Simulation summary

At the scalar-relativistic LDA level, a two-atom system of uncharged Ba and Re in free space (lowest electronic state found, relative to the separate atoms) (remark: not checked against measurements; lacks spin-orbit coupling, which matters here) shows an energy relative to the separated atoms at R = 1.2 Å of 126.8 eV, an energy relative to the separated atoms at R = 1.3 Å of 80.48 eV, an energy relative to the separated atoms at R = 1.4 Å of 50.70 eV, an energy relative to the separated atoms at R = 1.5 Å of 31.06 eV, an energy relative to the separated atoms at R = 1.6 Å of 18.30 eV and an energy relative to the separated atoms at R = 1.8 Å of 4.961 eV.

At the scalar-relativistic LDA level, a two-atom system of uncharged Lu and Os in free space (lowest electronic state found, relative to the separate atoms) (remark: not checked against measurements; lacks spin-orbit coupling, which matters here) shows an energy relative to the separated atoms at R = 1.1 Å of 150.5 eV, an energy relative to the separated atoms at R = 1.2 Å of 88.48 eV, an energy relative to the separated atoms at R = 1.3 Å of 50.87 eV, an energy relative to the separated atoms at R = 1.4 Å of 27.83 eV, an energy relative to the separated atoms at R = 1.5 Å of 13.79 eV and an energy relative to the separated atoms at R = 1.6 Å of 5.387 eV.

According to scalar-relativistic PBE0, an isolated pair of neutral Al and V atoms (lowest electronic state found, relative to the separate atoms) (remark: not checked against measurements) has an energy relative to the separated atoms at R = 1 Å of 67.29 eV, an energy relative to the separated atoms at R = 1.1 Å of 42.51 eV, an energy relative to the separated atoms at R = 1.2 Å of 27.37 eV, an energy relative to the separated atoms at R = 1.3 Å of 17.98 eV, an energy relative to the separated atoms at R = 1.4 Å of 12.00 eV and an energy relative to the separated atoms at R = 1.5 Å of 7.981 eV.

At the scalar-relativistic Hartree-Fock level, the Ne + Ne system (two neutral atoms in free space) (lowest electronic state found, relative to the separate atoms) (remark: the same calculation in r2SCAN missed its lab check on noble gases' repulsion below 80 eV) shows an energy relative to the separated atoms at R = 0.1 Å of 7649.3 eV, an energy relative to the separated atoms at R = 0.125 Å of 5367.8 eV, an energy relative to the separated atoms at R = 0.15 Å of 3962.6 eV, an energy relative to the separated atoms at R = 0.2 Å of 2397.8 eV, an energy relative to the separated atoms at R = 0.25 Å of 1571.4 eV and an energy relative to the separated atoms at R = 0.3 Å of 1061.8 eV.

At the scalar-relativistic LDA level, a two-atom system of uncharged Sb and Pb in free space (lowest electronic state found, relative to the separate atoms) (remark: not checked against measurements; lacks spin-orbit coupling, which matters here) shows an energy relative to the separated atoms at R = 1.2 Å of 146.4 eV, an energy relative to the separated atoms at R = 1.3 Å of 94.25 eV, an energy relative to the separated atoms at R = 1.4 Å of 60.87 eV, an energy relative to the separated atoms at R = 1.5 Å of 39.15 eV, an energy relative to the separated atoms at R = 1.6 Å of 24.80 eV and an energy relative to the separated atoms at R = 1.8 Å of 8.720 eV.

According to scalar-relativistic r²SCAN, a two-atom system of uncharged Li and Be in free space (lowest electronic state found, relative to the separate atoms) (remark: not checked against measurements) has an energy relative to the separated atoms at R = 1.2 Å of 5.407 eV, an energy relative to the separated atoms at R = 1.3 Å of 4.163 eV, an energy relative to the separated atoms at R = 1.4 Å of 3.059 eV, an energy relative to the separated atoms at R = 1.5 Å of 2.174 eV, an energy relative to the separated atoms at R = 1.6 Å of 1.482 eV and an energy relative to the separated atoms at R = 1.8 Å of 0.576 eV.

At the scalar-relativistic MP2 level, a two-atom system of uncharged Be and Cl in free space (lowest electronic state found, relative to the separate atoms) (remark: not checked against measurements) shows an energy relative to the separated atoms at R = 1.3 Å of 1.181 eV, an energy relative to the separated atoms at R = 1.4 Å of -1.446 eV and an energy relative to the separated atoms at R = 1.5 Å of -3.005 eV.

According to scalar-relativistic MP2, an isolated pair of neutral Ne and Pb atoms (lowest electronic state found, relative to the separate atoms) (remark: not checked against measurements; lacks spin-orbit coupling, which matters here) has an energy relative to the separated atoms at R = 2.6 Å of 0.105 eV and an energy relative to the separated atoms at R = 2.8 Å of 0.028 eV.

According to scalar-relativistic CCSD(T), a two-atom system of uncharged Ti and In in free space (lowest electronic state found, relative to the separate atoms) (remark: not checked against measurements) has an energy relative to the separated atoms at R = 0.7 Å of 588.5 eV, an energy relative to the separated atoms at R = 0.8 Å of 356.4 eV, an energy relative to the separated atoms at R = 0.9 Å of 227.4 eV, an energy relative to the separated atoms at R = 1 Å of 150.4 eV, an energy relative to the separated atoms at R = 1.1 Å of 101.2 eV and an energy relative to the separated atoms at R = 1.2 Å of 68.52 eV.

At the scalar-relativistic MP2 level, a two-atom system of uncharged V and Nb in free space (lowest electronic state found, relative to the separate atoms) (remark: not checked against measurements; less sure, as one determinant describes the pair poorly) shows an energy relative to the separated atoms at R = 0.7 Å of 522.0 eV.

At the scalar-relativistic PBE0 level, a two-atom system of uncharged O and Cu in free space (lowest electronic state found, relative to the separate atoms) (remark: not checked against measurements) shows an energy relative to the separated atoms at R = 0.125 Å of 11083.4 eV, an energy relative to the separated atoms at R = 0.15 Å of 7987.2 eV, an energy relative to the separated atoms at R = 0.2 Å of 4519.7 eV, an energy relative to the separated atoms at R = 0.25 Å of 2809.2 eV, an energy relative to the separated atoms at R = 0.3 Å of 1880.3 eV and an energy relative to the separated atoms at R = 0.35 Å of 1309.9 eV.

At the scalar-relativistic ωB97M-V level, a two-atom system of uncharged Ge and Lu in free space (lowest electronic state found, relative to the separate atoms) (remark: not checked against measurements) shows an energy relative to the separated atoms at R = 2.4 Å of -1.938 eV.

According to scalar-relativistic CCSD(T), a two-atom system of uncharged Rh and La in free space (lowest electronic state found, relative to the separate atoms) (remark: not checked against measurements; less sure, as one determinant describes the pair poorly) has an energy relative to the separated atoms at R = 0.8 Å of 677.1 eV, an energy relative to the separated atoms at R = 1.5 Å of 16.54 eV, an energy relative to the separated atoms at R = 1.6 Å of 7.130 eV, an energy relative to the separated atoms at R = 1.8 Å of -2.219 eV and an energy relative to the separated atoms at R = 2 Å of -5.289 eV.

According to scalar-relativistic MP2, a two-atom system of uncharged Al and Zn in free space (lowest electronic state found, relative to the separate atoms) (remark: not checked against measurements) has an energy relative to the separated atoms at R = 0.5 Å of 770.2 eV, an energy relative to the separated atoms at R = 0.6 Å of 450.7 eV, an energy relative to the separated atoms at R = 0.7 Å of 270.6 eV, an energy relative to the separated atoms at R = 0.8 Å of 158.5 eV, an energy relative to the separated atoms at R = 0.9 Å of 95.33 eV and an energy relative to the separated atoms at R = 1 Å of 59.65 eV.

According to scalar-relativistic LDA, an isolated pair of neutral Cd and Re atoms (lowest electronic state found, relative to the separate atoms) (remark: not checked against measurements) has an energy relative to the separated atoms at R = 0.9 Å of 426.8 eV and an energy relative to the separated atoms at R = 1 Å of 264.1 eV.

According to scalar-relativistic LDA, a two-atom system of uncharged O and Kr in free space (lowest electronic state found, relative to the separate atoms) (remark: not checked against measurements) has an energy relative to the separated atoms at R = 2.8 Å of -0.186 eV.

According to scalar-relativistic ωB97M-V, an isolated pair of neutral Mg and Os atoms (lowest electronic state found, relative to the separate atoms) (remark: not checked against measurements; lacks spin-orbit coupling, which matters here) has an energy relative to the separated atoms at R = 1.5 Å of 13.35 eV, an energy relative to the separated atoms at R = 1.6 Å of 8.943 eV, an energy relative to the separated atoms at R = 1.8 Å of 3.783 eV, an energy relative to the separated atoms at R = 2 Å of 1.363 eV, an energy relative to the separated atoms at R = 2.2 Å of 0.139 eV and an energy relative to the separated atoms at R = 2.4 Å of -0.309 eV.

At the scalar-relativistic ωB97M-V level, a two-atom system of uncharged I and W in free space (lowest electronic state found, relative to the separate atoms) (remark: not checked against measurements) shows an energy relative to the separated atoms at R = 0.9 Å of 484.8 eV, an energy relative to the separated atoms at R = 1 Å of 311.1 eV and an energy relative to the separated atoms at R = 1.1 Å of 203.2 eV.

At the scalar-relativistic r²SCAN level, a two-atom system of uncharged Ba and Hg in free space (lowest electronic state found, relative to the separate atoms) (remark: not checked against measurements) shows an energy relative to the separated atoms at R = 1.5 Å of 46.58 eV, an energy relative to the separated atoms at R = 1.6 Å of 32.11 eV, an energy relative to the separated atoms at R = 1.8 Å of 15.68 eV, an energy relative to the separated atoms at R = 2 Å of 7.889 eV, an energy relative to the separated atoms at R = 2.2 Å of 4.063 eV and an energy relative to the separated atoms at R = 2.4 Å of 2.109 eV.

According to scalar-relativistic LDA, a two-atom system of uncharged B and Sb in free space (lowest electronic state found, relative to the separate atoms) (remark: not checked against measurements) has an energy relative to the separated atoms at R = 0.4 Å of 1010.5 eV, an energy relative to the separated atoms at R = 0.45 Å of 748.4 eV, an energy relative to the separated atoms at R = 0.5 Å of 562.4 eV, an energy relative to the separated atoms at R = 0.6 Å of 321.8 eV, an energy relative to the separated atoms at R = 0.7 Å of 188.5 eV and an energy relative to the separated atoms at R = 0.8 Å of 114.3 eV.

At the scalar-relativistic LDA level, a two-atom system of uncharged Ga and Hg in free space (lowest electronic state found, relative to the separate atoms) (remark: not checked against measurements) shows an energy relative to the separated atoms at R = 0.35 Å of 8576.3 eV, an energy relative to the separated atoms at R = 0.4 Å of 5880.0 eV, an energy relative to the separated atoms at R = 0.45 Å of 4155.6 eV, an energy relative to the separated atoms at R = 0.5 Å of 2978.6 eV, an energy relative to the separated atoms at R = 0.6 Å of 1564.5 eV and an energy relative to the separated atoms at R = 0.7 Å of 875.3 eV.

According to scalar-relativistic ωB97M-V, a two-atom system of uncharged Tc and Os in free space (lowest electronic state found, relative to the separate atoms) (remark: not checked against measurements) has an energy relative to the separated atoms at R = 0.8 Å of 656.8 eV, an energy relative to the separated atoms at R = 0.9 Å of 386.0 eV and an energy relative to the separated atoms at R = 1 Å of 229.2 eV.

At the scalar-relativistic r²SCAN level, a two-atom system of uncharged Mg and Re in free space (lowest electronic state found, relative to the separate atoms) (remark: not checked against measurements; lacks spin-orbit coupling, which matters here) shows an energy relative to the separated atoms at R = 2.6 Å of -0.291 eV.

According to scalar-relativistic PBE0, a two-atom system of uncharged Ga and I in free space (lowest electronic state found, relative to the separate atoms) (remark: not checked against measurements) has an energy relative to the separated atoms at R = 0.7 Å of 784.6 eV, an energy relative to the separated atoms at R = 0.8 Å of 477.2 eV, an energy relative to the separated atoms at R = 0.9 Å of 290.9 eV, an energy relative to the separated atoms at R = 1 Å of 180.3 eV, an energy relative to the separated atoms at R = 1.1 Å of 114.7 eV and an energy relative to the separated atoms at R = 1.2 Å of 74.58 eV.

According to scalar-relativistic MP2, a two-atom system of uncharged S and Ta in free space (lowest electronic state found, relative to the separate atoms) (remark: not checked against measurements; lacks spin-orbit coupling, which matters here) has an energy relative to the separated atoms at R = 0.9 Å of 196.1 eV, an energy relative to the separated atoms at R = 1 Å of 122.4 eV, an energy relative to the separated atoms at R = 1.2 Å of 48.69 eV, an energy relative to the separated atoms at R = 1.3 Å of 30.29 eV, an energy relative to the separated atoms at R = 1.4 Å of 16.78 eV and an energy relative to the separated atoms at R = 1.5 Å of 7.955 eV.

At the scalar-relativistic MP2 level, a two-atom system of uncharged Ne and Re in free space (lowest electronic state found, relative to the separate atoms) (remark: not checked against measurements; lacks spin-orbit coupling, which matters here) shows an energy relative to the separated atoms at R = 0.9 Å of 124.2 eV, an energy relative to the separated atoms at R = 1 Å of 79.99 eV, an energy relative to the separated atoms at R = 1.1 Å of 51.91 eV, an energy relative to the separated atoms at R = 1.2 Å of 34.16 eV, an energy relative to the separated atoms at R = 1.3 Å of 22.32 eV and an energy relative to the separated atoms at R = 1.4 Å of 14.78 eV.

At the scalar-relativistic CCSD(T) level, a two-atom system of uncharged Na and Sc in free space (lowest electronic state found, relative to the separate atoms) (remark: not checked against measurements) shows an energy relative to the separated atoms at R = 0.4 Å of 1058.2 eV, an energy relative to the separated atoms at R = 0.45 Å of 766.3 eV, an energy relative to the separated atoms at R = 0.5 Å of 558.2 eV, an energy relative to the separated atoms at R = 0.6 Å of 313.8 eV, an energy relative to the separated atoms at R = 0.7 Å of 191.5 eV and an energy relative to the separated atoms at R = 0.8 Å of 126.0 eV.

According to scalar-relativistic LDA, an isolated pair of neutral Na and W atoms (lowest electronic state found, relative to the separate atoms) (remark: not checked against measurements; lacks spin-orbit coupling, which matters here) has an energy relative to the separated atoms at R = 1.5 Å of 11.58 eV, an energy relative to the separated atoms at R = 1.6 Å of 7.925 eV, an energy relative to the separated atoms at R = 1.8 Å of 3.344 eV, an energy relative to the separated atoms at R = 2 Å of 0.935 eV, an energy relative to the separated atoms at R = 2.2 Å of -0.384 eV and an energy relative to the separated atoms at R = 2.4 Å of -1.086 eV.

According to scalar-relativistic CCSD(T), a two-atom system of uncharged P and V in free space (lowest electronic state found, relative to the separate atoms) (remark: not checked against measurements) has an energy relative to the separated atoms at R = 1.8 Å of -1.399 eV and an energy relative to the separated atoms at R = 2 Å of -2.335 eV.

According to scalar-relativistic r²SCAN, a two-atom system of uncharged Sr and Mo in free space (lowest electronic state found, relative to the separate atoms) (remark: not checked against measurements; the basis may hold a barely bound electron too tightly) has an energy relative to the separated atoms at R = 0.35 Å of 6578.8 eV.

At the scalar-relativistic MP2 level, a two-atom system of uncharged C and Re in free space (lowest electronic state found, relative to the separate atoms) (remark: not checked against measurements) shows an energy relative to the separated atoms at R = 0.5 Å of 681.2 eV, an energy relative to the separated atoms at R = 0.6 Å of 377.4 eV and an energy relative to the separated atoms at R = 0.7 Å of 214.6 eV.

At the scalar-relativistic Hartree-Fock level, a two-atom system of uncharged Al and Br in free space (lowest electronic state found, relative to the separate atoms) (remark: not checked against measurements) shows an energy relative to the separated atoms at R = 0.5 Å of 945.3 eV, an energy relative to the separated atoms at R = 0.6 Å of 545.7 eV, an energy relative to the separated atoms at R = 0.7 Å of 317.8 eV, an energy relative to the separated atoms at R = 0.8 Å of 195.5 eV, an energy relative to the separated atoms at R = 0.9 Å of 127.2 eV and an energy relative to the separated atoms at R = 1 Å of 85.96 eV.